First-principles data

HSE06 gives YLa [P-3m1] (remark: doubtful) a D(E) averaged from about 0.2 eV below to about 0.2 eV above EF of 1.373 states/eV per atom and a mean carrier speed at the Fermi energy of 2.570 10⁵ m/s.
r2SCAN predicts that BaMgIn3 [I-4m2] (+1% biaxial strain in the (001) plane, other dimensions held) has a D(E) averaged from about 0.2 eV below to about 0.2 eV above EF of 0.324 states/eV per atom, a strain energy of 1.679 meV/atom and a mean biaxial stress (tension positive) of 0.872 GPa.
rVV10 gives Co2NiIn3 [C2/m] a D(E) averaged from about 0.2 eV below to about 0.2 eV above EF of 0.654 states/eV per atom.
optB88-vdW gives BAl3AsSb3 [R3m] a D(E) averaged from about 0.2 eV below to about 0.2 eV above EF of 0.029 states/eV per atom.
mTASK gives MgTiGa2 [P4/mmm] (-0.8% uniaxial strain along [001]) a D(E) averaged from about 0.2 eV below to about 0.2 eV above EF of 0.320 states/eV per atom and a mean carrier speed at the Fermi energy of 6.025 10⁵ m/s.
TM predicts that PtAg2Cu3 [P2/m] (on the lattice of NiAg2Cu3) has a D(E) averaged from about 0.2 eV below to about 0.2 eV above EF of 0.304 states/eV per atom.
HSE06 gives SrSn5 [P6/mmm] (on the lattice of SrIn5) a D(E) averaged from about 0.2 eV below to about 0.2 eV above EF of 0.369 states/eV per atom.
PBEsol predicts that IrRh2 [I4/mmm] has a D(E) averaged from about 0.2 eV below to about 0.2 eV above EF of 1.112 states/eV per atom, a mean carrier speed at the Fermi energy of 5.568 10⁵ m/s, an orientationally averaged unscreened plasma frequency of 9.315 eV, an in-plane Drude plasma frequency of 9.594 eV, a free-carrier plasma energy in the c direction of 8.732 eV and a ρ0λ averaged over transport directions of 3.913 10⁻¹⁶ Ω m².
optB86b-vdW predicts that SnGe2Si2 [R3m] has a D(E) averaged from about 0.2 eV below to about 0.2 eV above EF of 0.026 states/eV per atom.
rVV10 gives SiTe2F5 [C2/m] a D(E) averaged from about 0.2 eV below to about 0.2 eV above EF of 0.239 states/eV per atom, an arithmetic mean of the Voigt and Reuss shear moduli of 14.31 GPa, a polycrystalline Young's modulus (Hill) of 37.64 GPa and a Voigt-Reuss-Hill Poisson ratio ν_VRH of 0.315.
LAK predicts that PdAgO2 [Pmmm] (+2% biaxial strain in the (001) plane, other dimensions held) has a D(E) averaged from about 0.2 eV below to about 0.2 eV above EF of 0.427 states/eV per atom, a mean carrier speed at the Fermi energy of 3.202 10⁵ m/s, a strain energy of 7.625 meV/atom and a mean biaxial stress (tension positive) of 4.459 GPa.
PBEsol predicts that Mo3Al5 [Fmm2] (on the lattice of Ti3Al5) has a D(E) averaged from about 0.2 eV below to about 0.2 eV above EF of 0.512 states/eV per atom.
r2SCAN-L predicts that Ti2Sn [I4/mmm] (+1.2% shear strain between [001] and [100]) has a D(E) averaged from about 0.2 eV below to about 0.2 eV above EF of 1.124 states/eV per atom, a mean carrier speed at the Fermi energy of 1.807 10⁵ m/s, a strain energy of 0.765 meV/atom and a σ_shear of 1.134 GPa.
OFR2 predicts that Rh2Sb [Fm-3m] has a D(E) averaged from about 0.2 eV below to about 0.2 eV above EF of 0.410 states/eV per atom and a mean carrier speed at the Fermi energy of 7.204 10⁵ m/s.
r2SCAN predicts that SrPt2ZnGa [I-4m2] has a D(E) averaged from about 0.2 eV below to about 0.2 eV above EF of 0.410 states/eV per atom, an orientationally averaged unscreened plasma frequency of 5.592 eV, an in-plane Drude plasma frequency of 5.785 eV, a free-carrier plasma energy in the c direction of 5.184 eV, a ρ0λ averaged over transport directions of 12.73 10⁻¹⁶ Ω m² and an ab-plane ρ × λ of 11.79 10⁻¹⁶ Ω m².
HSE06 gives HfZrSbP [R3m] a D(E) averaged from about 0.2 eV below to about 0.2 eV above EF of 0.097 states/eV per atom.